{"compound": "monoclinic Pd5Ge (palladium germanide)", "space_group": "C2/m", "system": "(110) face, 4.4 Å thick layer", "method": "DFT-PBEsol", "density of states within about 0.2 eV of the Fermi level [states/eV per atom]": 0.923}
{"compound": "monoclinic Mg3ZnAl intermetallic", "space_group": "C2/m", "system": "(110) face, 8.3 Å thick layer", "method": "DFT-r2SCAN", "density of states within about 0.2 eV of the Fermi level [states/eV per atom]": 0.436}
{"compound": "monoclinic ScCr2Te4 (scandium chromium telluride)", "space_group": "C2/m", "system": "(010) face, 9.9 Å thick layer", "method": "DFT-PBEsol", "density of states within about 0.2 eV of the Fermi level [states/eV per atom]": 0.471, "spin polarisation near the Fermi level [%]": 61.13, "largest spin moment on one atom [μB]": 3.418}
{"compound": "hexagonal AlC2SbZr4", "space_group": "P-6m2", "method": "DFT-HSE06", "density of states within about 0.2 eV of the Fermi level [states/eV per atom]": 0.310}
{"compound": "BaY2NiO5", "space_group": "Immm", "system": "(100) surface, 5.6 Å film", "method": "DFT-PBEsol", "remark": "not the ground state; doubtful: the cells may be in different spin or electronic states, so their differences needn't come from the stated change", "density of states within about 0.2 eV of the Fermi level [states/eV per atom]": 0.228, "spin polarisation near the Fermi level [%]": -8.09}
{"compound": "Ba2ZnAl2", "space_group": "Immm", "method": "HISS+SOC", "density of states within about 0.2 eV of the Fermi level [states/eV per atom]": 0.693}
{"compound": "hexagonal ZrAuGa intermetallic", "space_group": "P63mc", "method": "HSE03", "density of states within about 0.2 eV of the Fermi level [states/eV per atom]": 0.256}
{"compound": "tetragonal Ta2Al intermetallic", "space_group": "I4/mcm", "system": "(101) face, 17.8 Å thick layer", "method": "r²SCAN+SOC", "density of states within about 0.2 eV of the Fermi level [states/eV per atom]": 0.670}
{"compound": "tetragonal GeRu2SiY(100)", "space_group": "I4mm", "system": "6.2 Å thick layer", "method": "DFT-HSE06", "density of states within about 0.2 eV of the Fermi level [states/eV per atom]": 0.442}
{"compound": "rhombohedral YSc2N (yttrium scandium nitride)", "space_group": "R-3m", "system": "(11-20) face, 6.5 Å thick layer", "method": "DFT-HSE06", "density of states within about 0.2 eV of the Fermi level [states/eV per atom]": 0.803}
{"compound": "BaAuSn3", "space_group": "I4mm", "system": "(100) surface, 5.0 Å film", "method": "DFT-HSE06", "density of states within about 0.2 eV of the Fermi level [states/eV per atom]": 0.567}
{"compound": "cubic AgCuSn intermetallic", "space_group": "F-43m", "system": "(110) face, 4.3 Å thick layer", "method": "DFT-r2SCAN", "density of states within about 0.2 eV of the Fermi level [states/eV per atom]": 0.640}